Simulation summary

crystal  symmetry  functional  remark  highest zone-center phonon [cm-1]
BaLu₂O₄  Pnma  r2SCAN0  without LO-TO splitting  600